compound  symmetry  case  functional  remark  surface formation energy [J/m^2]  measured
ordered W0.5Mo0.5(001) surface  Imma  13.3-Å-thick slab  EAM (force field)  -  2.40  -
MgGeO3 ilmenite(0001) surface  -  13.9-Å-thick slab  DFT (PBE)  -  0.89  -
ordered Ga1.5Al0.5S3(010) surface  Cm  7.3-Å-thick slab  optB86b-vdW  doubtful: it includes the strain energy of another functional's geometry  0.54  -
CoFe(11-20) surface  P-6m2  7.4-Å-thick slab  DFT (PBE)  doubtful  3.33  -
ZrTiN2  R-3m  (10-10) surface, 4.5 Å film  DFT (PBE)  -  2.54  -
TiSnS4(110) surface  Imma  5.1-Å-thick slab  PET-MAD-S 1.6 (machine-learned potential)  -  0.39  -
ordered Mg2Si0.5Ge0.5(11-20) surface  R-3m  9.0-Å-thick slab  DFT (PBE)  doubtful: it includes the strain energy of another functional's geometry  0.77  -
TiN(001) surface  -  4.2-Å-thick slab  DFT (PBE)  doubtful: it includes the strain energy of another functional's geometry  1.26  -
monoclinic ZrO2(001) surface  -  7.8-Å-thick slab  rigid-ion Morse (force field)  -  2.51  ZrO2 (monoclinic, P21/c): mean surface energy = 2.9 J/m² (surface enthalpy, hydrated surface, averaged over facets, calorimetry on nanoparticles)
ordered Sc0.8In0.2N(100) surface  C2/m  13.8-Å-thick slab  DFT-LDA  doubtful: it includes the strain energy of another functional's geometry  3.47  -
CrTiHfN3(010) surface  Imm2  8.6-Å-thick slab  MACE-MPA-0 (machine-learned potential)  -  1.19  -
Sc2Ta2GaAs(110) surface  F222  9.1-Å-thick slab  DFT (PBE)  -  1.65  -